DFT results

Q: What does HSE06-D3(BJ)//r²SCAN+rVV10 give for the reaction Hf* + CH3CN(g) → Hf(CH3CN)* at a top Hf atom (originally bonded to already come out onto the surface, 6.3 Å from its site, and has 6 F) on F-covered monoclinic HfO2(-111), 18.3 F atoms/nm² (in a rebuilt form of the surface, 1.31 nm² cell) (remark: not checked against measurements; the surface has many rebuilt forms, and lower ones may exist; the surface is metastable, as it has a lower form)?
A: The ligand uptake energy (negative = exothermic) is -1.15 eV.

Task: estimate the HSE06-D3(BJ)//r²SCAN+rVV10 result for the reaction Y(CH3)2* + F* + CH4(g) → Y(CH3)3* + HF(g) at a top Y atom (originally bonded to 8 F) on (010) surface of YF3 (1.66 nm² cell) (remark: not checked against measurements).
Answer: ligand uptake energy (negative = exothermic) 3.65 eV

Q: What does rev-vdW-DF2//r²SCAN+rVV10 give for the reaction Hf* + F* + Ga(NMe2)3(g) → Hf(NMe2)* + GaF(NMe2)2(g) at a top Hf atom (originally bonded to 6 F) on (100) surface of HfF4 (1.52 nm² cell) (remark: not checked against measurements)?
A: The ligand uptake energy (negative = exothermic) is 0.01 eV.

Q: What does RPBE//r²SCAN+rVV10 give for the reaction InCl3* + TMEDA(g) → InCl3(TMEDA)* (TMEDA = tetramethylethylenediamine) at a top In atom (originally bonded to 5 O) on In2O3 (bixbyite), (111) surface, no adsorbates (1.78 nm² cell) (remark: not checked against measurements; a state may be metastable; the last uptake includes an O atom's return to its site)?
A: The ligand uptake energy (negative = exothermic) is -0.76 eV.

Q: What does HSE06-D3(BJ)//r²SCAN+rVV10 give for the reaction AlH2* + F* + SiH4(g) → AlH3* + SiH3F(g) at a top Al atom (originally bonded to 3 O and 3 F) on fluorinated (0001)-oriented alpha-phase Al2O3, fluorine areal density 15.3×10¹⁴ cm⁻² (1.37 nm² cell) (remark: not checked against measurements)?
A: The ligand uptake energy (negative = exothermic) is 0.93 eV.

Task: estimate the RPBE//r²SCAN+rVV10 result for the reaction Co* + THF(g) → Co(THF)* at a top Co atom (originally bonded to 5 Cl) on (10-14) surface of CoCl2 (1.49 nm² cell) (remark: not checked against measurements).
Answer: ligand uptake energy (negative = exothermic) -0.17 eV

Task: estimate the HSE06-D3(BJ)//r²SCAN+rVV10 result for the reaction Al* + PMe3(g) → Al(PMe3)* at a top Al atom (originally bonded to 5 F) on AlF3 (amorphous) (1.39 nm² cell) (remark: not checked against measurements; a state may be metastable; one site of one small amorphous model).
Answer: ligand uptake energy (negative = exothermic) -1.21 eV

Task: estimate the rev-vdW-DF2//r²SCAN+rVV10 result for the reaction HfBr* + F* + HBr(g) → HfBr2* + HF(g) at a top Hf atom (originally bonded to already come out onto the surface, 6.3 Å from its site, and has 6 F) on F-covered monoclinic HfO2(-111), 18.3 F atoms/nm² (in a rebuilt form of the surface, 1.31 nm² cell) (remark: not checked against measurements; the surface has many rebuilt forms, and lower ones may exist; the surface is metastable, as it has a lower form).
Answer: ligand uptake energy (negative = exothermic) 0.29 eV

Q: What does HSE06-D3(BJ)//r²SCAN+rVV10 give for the reaction Zr(acac)* + F* + Sn(acac)2(g) → Zr(acac)2* + SnF(acac)(g) at a top Zr atom (originally bonded to 6 F) on (100) surface of β-ZrF4 (1.54 nm² cell) (remark: not checked against measurements; crowded by its periodic images)?
A: The ligand uptake energy (negative = exothermic) is -0.60 eV.

Q: What does HSE06-D3(BJ)//r²SCAN+rVV10 give for the reaction ZnCl2* + NMe3(g) → ZnCl2(NMe3)* at a top Zn atom (originally bonded to 3 O) on bare (10-10) surface of wurtzite ZnO (1.34 nm² cell) (remark: not checked against measurements; a state may be metastable)?
A: The ligand uptake energy (negative = exothermic) is -1.20 eV.

Q: What does HSE06-D3(BJ)//r²SCAN+rVV10 give for the reaction Cu* + Cl* + H2(g) → CuH* + HCl(g) at a top Cu atom (originally bonded to 4 Cl) on (001) surface of CuCl2 (1.67 nm² cell) (remark: not checked against measurements; a lower magnetic state may exist; a state may be metastable)?
A: The ligand uptake energy (negative = exothermic) is 1.25 eV.

Q: What does ωB97M-V//r²SCAN+rVV10 give for the reaction Zr* + F* + Sn(acac)2(g) → Zr(acac)* + SnF(acac)(g) at a top Zr atom (originally bonded to 6 F) on (100) surface of β-ZrF4 (1.54 nm² cell) (remark: not checked against measurements)?
A: The ligand uptake energy (negative = exothermic) is -1.33 eV.

Q: What does r²SCAN+rVV10 give for the reaction La(CH3COO)2* + F* + CH3COOH(g) → La(CH3COO)3* + HF(g) at a top La atom (originally bonded to 9 F) on (0001) surface of LaF3 (1.33 nm² cell) (remark: not checked against measurements)?
A: The ligand uptake energy (negative = exothermic) is -0.08 eV.

Task: estimate the HSE06-D3(BJ)//r²SCAN+rVV10 result for the reaction Ga(acac)2* + F* + Hacac(g) → Ga(acac)3* + HF(g) at a top Ga atom (originally bonded to 5 F) on GaF3(01-12) at its fivefold site (2.01 nm² cell) (remark: not checked against measurements; a state may be metastable).
Answer: ligand uptake energy (negative = exothermic) 1.07 eV

Task: estimate the RPBE//r²SCAN+rVV10 result for the reaction Zn* + TMEDA(g) → Zn(TMEDA)* (TMEDA = tetramethylethylenediamine) at a top Zn atom (originally bonded to 4 Cl) on δ-ZnCl2(100) (1.82 nm² cell) (remark: not checked against measurements).
Answer: ligand uptake energy (negative = exothermic) 0.40 eV

Task: estimate the RPBE//r²SCAN+rVV10 result for the reaction CuBr* + PMe3(g) → CuBr(PMe3)* at the added Cu atom (originally bonded to 3 Cu) on Cu(111) with an adatom (1.37 nm² cell) (remark: not checked against measurements).
Answer: ligand uptake energy (negative = exothermic) -0.94 eV

Q: What does rev-vdW-DF2//r²SCAN+rVV10 give for the reaction Sc(Me2amd)* + F* + H(Me2amd)(g) → Sc(Me2amd)2* + HF(g) (Me2amd = N,N'-dimethylacetamidinate) at a top Sc atom (originally bonded to 5 F) on ScF3(100) at its fivefold site (1.62 nm² cell) (remark: not checked against measurements; a state may be metastable; crowded by its periodic images)?
A: The ligand uptake energy (negative = exothermic) is 1.49 eV.

Q: What does r²SCAN+rVV10 give for the reaction Ga* + F* + Si(CH3)3(OCH3)(g) → Ga(OCH3)* + SiF(CH3)3(g) at a top Ga atom (originally bonded to 3 F and 2 O) on fluorinated beta-Ga2O3(010), 11.6 F/nm² (1.37 nm² cell) (remark: not checked against measurements; the surface is metastable, as it has a lower form)?
A: The ligand uptake energy (negative = exothermic) is -0.72 eV.

Task: estimate the HSE06-D3(BJ)//r²SCAN+rVV10 result for the reaction Zr* + CH3OH(g) → Zr(OCH3)* + H* (on O) at a top Zr atom (originally bonded to 6 O) on clean (-111)-oriented slab of monoclinic ZrO2 (1.33 nm² cell) (remark: not checked against measurements).
Answer: ligand uptake energy (negative = exothermic) -1.63 eV